KAgClF (space group P63mc) by r2SCAN+rVV10 shifted to the HSE06 gap => onset of direct absorption at 1 per μm 3.58 eV, calculated onset above band gap 0.03 eV, onset of direct absorption at 10 per μm 6.52 eV, direct absorption at 589 nm 0.00 per μm, efficiency of an ideal solar cell 0.5 μm thick by direct absorption 0.9 %
Al2Cu9La (space group I41/amd) by r2SCAN => mean Bader charge (La) 1.57 e, mean Bader charge (Cu) -0.51 e, mean Bader charge (Al) 1.53 e
Sr4RhI3 (space group P2/c) by r2SCAN+rVV10 => plasma frequency 1.01 eV, rms Fermi velocity 2.10 ×10⁵ m/s, resistivity times mean free path 110 ×10⁻¹⁶ Ω m², lowest plasma frequency 0.89 eV, highest plasma frequency 1.21 eV, resistivity times mean free path along best axis 87.5 ×10⁻¹⁶ Ω m²
BaGa2I4 (space group C2/m) by r2SCAN+rVV10 => mean electron effective mass 0.49 electron masses
Ni3Pt2Zn4 (space group C2/m) by r2SCAN => formation energy -0.34 eV per atom
SSeSi (space group P21/c) by r2SCAN+rVV10 => mean electron effective mass 0.85 electron masses
BaLaBr5 (space group C2/c) by r2SCAN+rVV10 => electrons per atom (filled shells, Ba 5p) 6.0, band centre from the valence band top (filled shells, Ba 5p) -11.92 eV, electrons per atom (filled shells, La 5d) 1.6, electrons per atom (filled shells, La 4f) 0.2, band centre from the valence band top (filled shells, La 4f) -1.37 eV, electrons per atom (filled shells, Br 4p) 5.5
MgFe4Al8 (space group I4/mmm) by r2SCAN => interband ε2 (0.5 eV) 53, interband ε2 (0.75 eV) 40, interband ε2 (1 eV) 35, interband ε2 (1.25 eV) 28, interband ε2 (1.5 eV) 22, interband ε2 (2 eV) 14
Ag7Al2 (space group P-3m1) by r2SCAN => interband ε2 (0.5 eV) 27, interband ε2 (0.75 eV) 18, interband ε2 (1 eV) 5.7, interband ε2 (1.25 eV) 2.8, interband ε2 (1.5 eV) 1.6, interband ε2 (2 eV) 0.72
CHf2N (space group P4/mmm) by r2SCAN => plasma frequency 6.55 eV, rms Fermi velocity 9.74 ×10⁵ m/s, resistivity times mean free path 11.3 ×10⁻¹⁶ Ω m², lowest plasma frequency 6.41 eV, highest plasma frequency 6.84 eV, resistivity times mean free path along best axis 10.7 ×10⁻¹⁶ Ω m²
In2NOSc6 (space group Fm-3m) by r2SCAN => absorption of a small sphere in water (400 to 700 nm) 15 μm²/μm³, absorption of a small sphere in water (700 to 1350 nm) 3.4 μm²/μm³
Al5NiPtSr (space group Imm2) by r2SCAN => electrons per atom (filled shells, Ni 3d) 8.9, band centre from the Fermi level (filled shells, Ni 3d) -2.26 eV, electrons per atom (filled shells, Pt 5d) 9.1, band centre from the Fermi level (filled shells, Pt 5d) -4.45 eV, electrons per atom (filled shells, Al 3p) 2.3, band centre from the Fermi level (filled shells, Al 3p) -3.35 eV
Pd5AuAl (space group P4/mmm) by r2SCAN => calculated band gap 0.00 eV
PtSr2Zn (space group Amm2) by r2SCAN => states at Fermi level with spin-orbit coupling 0.54 per eV per atom
TiZn16 (space group Cmcm) by r2SCAN => unscreened plasma energy of free electrons 3.74 eV, least unscreened plasma energy over polarisations 3.24 eV, lowest plasmon 13.04 eV, plasmonic quality −ε1/ε2 at 633 nm 0.19, sunlight absorbed by an opaque piece 30 %, daylight through a 10 nm film 9 %
Al3Ca2Cu (space group P63/mmc) by r2SCAN => volume 19.9 Å³ per atom
Cl2F4HfTl2 (space group C2/m) by r2SCAN+rVV10 => nearest neighbours (Hf–F) 1.99 Å, nearest neighbours (Hf–Cl) 2.49 Å, nearest neighbours (Tl–F) 2.82 Å
BiCuHf2 (space group P21/m) by r2SCAN => plasma frequency 3.35 eV, rms Fermi velocity 3.88 ×10⁵ m/s, resistivity times mean free path 17.6 ×10⁻¹⁶ Ω m², lowest plasma frequency 1.81 eV, highest plasma frequency 4.51 eV, resistivity times mean free path along best axis 9.70 ×10⁻¹⁶ Ω m²
ordered Hf0.5Zr0.5Si (space group Amm2) by r2SCAN => shear modulus 100 GPa, Young's modulus 248 GPa, Poisson ratio 0.23, density 7.85 g/cm³, hydrostatic bulk modulus 155 GPa, universal anisotropy index 0.58
Ni2GaP (space group P21/c) by r2SCAN => unscreened plasma energy of free electrons 3.97 eV, least unscreened plasma energy over polarisations 3.62 eV, lowest plasmon 20.13 eV, sunlight absorbed by an opaque piece 44 %, daylight through a 10 nm film 24 %, width of hyperbolic range 0.00 eV
NpSi3 (space group Pm-3m) by r2SCAN => permittivity at 633 nm (ε1) -10, permittivity at 633 nm (ε2) 47
C10H14O5 (space group P-1) by r2SCAN+rVV10 => energy above hull 191 meV/atom, cohesive energy 4.68 eV/atom, density 1.44 g/cm³
Ca2CuSi3 (space group Fmmm) by r2SCAN => nearest neighbours (Cu–Si) 2.29 Å, nearest neighbours (Ca–Si) 3.17 Å
CaCuSe2TeY (space group Cmcm) by r2SCAN+rVV10 => gap slope with pressure 5.3 meV/GPa, calculated gap slope with log volume -0.24 eV, calculated least direct gap slope with log volume -0.24 eV, hydrostatic bulk modulus 46.0 GPa